At the PET-OMat-S+D3(BJ) (machine-learned potential) level, CdHgS2 in P3m1 shows an enthalpy of formation of -0.44 eV/atom.

At the PBE level, KIn₂Ga₂ in I4/mmm, tetragonal (remark: doubtful: it includes the strain energy of another functional's geometry) shows an enthalpy of formation of -0.13 eV/atom.

At the SevenNet-0 (machine-learned potential) level, ZnCdSi₂Bi₄ in I-4, tetragonal shows an enthalpy of formation of 0.31 eV/atom.

At the r²SCAN level, Sc₂Nb₂AuAg in Cm, monoclinic shows an enthalpy of formation of -0.12 eV/atom.

According to optB88-vdW, a two-dimensional (2D) nanosheet of LuLaTe₆ in Amm2, orthorhombic (number of layers: 1) (remark: doubtful: it includes the strain energy of another functional's geometry) has an enthalpy of formation of -0.86 eV/atom.

At the PBE level, In₂BiTe₃ in P-3m1, trigonal (remark: doubtful: it includes the strain energy of another functional's geometry) shows an enthalpy of formation of -0.25 eV/atom.

At the PBE level, SnSiO₄ in Cmmm, orthorhombic shows an enthalpy of formation of -1.99 eV/atom.

According to PET-OMat-S (machine-learned potential), Ca₂Pd₂Ge in Fdd2, orthorhombic has an enthalpy of formation of -0.79 eV/atom.

At the PBEsol level, Li₄Ga₄Al₂SnGe in Cm, monoclinic shows an enthalpy of formation of -0.19 eV/atom.

At the rev-vdW-DF2 level, a two-dimensional (2D) nanosheet of Si₃H in P-3m1, trigonal (number of layers: 1) shows an enthalpy of formation of 0.07 eV/atom.

According to WC, PtCuAl₄ in I422, tetragonal has an enthalpy of formation of -0.43 eV/atom.

At the MACE-MPA-0+D3(BJ) (machine-learned potential) level, a two-dimensional (2D) nanosheet of Al₄InGaSe₆ shows an enthalpy of formation of -0.59 eV/atom.

At the LDA level, CoNiGeSi in Pmc2₁, orthorhombic (remark: doubtful: it includes the strain energy of another functional's geometry) shows an enthalpy of formation of -0.50 eV/atom.

According to SevenNet-0 (machine-learned potential), Nb₃SbO₁₀ in Cm, monoclinic has an enthalpy of formation of -2.19 eV/atom.

According to SevenNet-l3i5 (machine-learned potential), CdMn₂S₄ in Fd-3m, cubic (remark: not the ground state) has an enthalpy of formation of -0.57 eV/atom.

At the LDA level, PtPdSi2 in Pmc21 (remark: doubtful: it includes the strain energy of another functional's geometry) shows an enthalpy of formation of -0.67 eV/atom.